Compound & Space group & Theory & Remark & Debye temperature Θ_D from the average sound velocity [K] \\
\hline
La2Pt2Hg & Immm & r²SCAN & doubtful: it relaxed to a cell whose proportions differ from the given one's by over 8% & 160.7 \\
RbAuF6 & R-3 & GGA-PBEsol & - & 149.4 \\
Al4PAs3 & Pmm2 & GFN1-xTB (tight binding) & - & 352.8 \\
Ga3AlPSb3 & Amm2 & PET-OMat-S (machine-learned potential) & - & 272.6 \\
Ru2CuZn & P4mm & r2SCAN+rVV10 & - & 455.3 \\
Lu3FeSb & Pm-3m & HSEsol & - & 181.4 \\
Sr2YNbO6 & C2/m & GGA-PBEsol & - & 489.6 \\
ZrPt2Ni & P4/mmm & HSE & - & 366.2 \\
Sn2Bi2S5 & Cm & GGA-PBEsol & - & 215.2 \\
In3AlAs3Sb & Pm & PET-MAD-S 1.6 (machine-learned potential) & - & 239.2 \\
Hf2NbAlC4 & Pmmm & GGA-PBEsol & - & 616.0 \\
Ba2LaTaSe6 & R-3 & HSE & - & 154.9 \\
SnRuGe & F-43m & GGA-PBEsol & - & 153.4 \\
Ba2SrAg & P4mm & HSE & - & 128.4 \\
Li6OTe2 & P-3m1 & GGA-PBEsol & - & 326.5 \\
B7NAs6 & R3 & GGA-PBEsol & - & 738.5 \\
Sr2HfTe4 & Pbam & GGA-PBEsol & - & 179.8 \\
Ca2HfZrP4 & P2/m & PET-MAD-S 1.6 (machine-learned potential) & - & 423.3 \\
Ni4AuCuSn2 & Amm2 & GGA-PBEsol & - & 268.8 \\
KAlSbH & R3m & vdW-DF3-opt1 & - & 262.6 \\
YScO2H2 & P-4m2 & GGA-PBEsol & - & 648.7 \\
WGeSi & I4mm & DFT-LDA & - & 532.7 \\
TiAu4Al & Cmmm & HSEsol & - & 250.1 \\
TiRuAl2 & P-6m2 & r²SCAN & - & 540.7 \\
MoNiCu & P-6m2 & GGA-PBEsol & - & 484.0 \\
Cd4Zn4S5Se3 & P3m1 & GGA-PBEsol & - & 243.4 \\
Nb4Pt & I4/m & GGA-PBEsol & - & 340.8 \\
ZrZn2Ga & I4/mmm & GGA-PBEsol & - & 306.3 \\
BeHgS2 & P-4m2 & DFT-LDA & - & 288.9 \\
Ga4PAsSb2 & Pmm2 & PET-OMat-S (machine-learned potential) & - & 286.1 \\
LiCa2NS & P4/mmm & GGA-PBEsol & - & 566.6 \\
Mg3MoAs4 & Pmn21 & GGA-PBEsol & - & 167.9 \\